Computed values

ωB97M-V//ωB97X-D3(BJ) gives the dissociation of RhOI2⁻ into RhOI⁻ and I in the gas phase (remark: not checked against measurements; unsure, as CCSD(T) disagrees) an energy of dissociation at 0 K of 2.25 eV.
ωB97M-V//ωB97X-D3(BJ) predicts that the dissociation of MgI(NH2)⁻ into Mg(NH2)⁻ and I in the gas phase (remark: not checked against measurements) has an energy of dissociation at 0 K of 3.11 eV.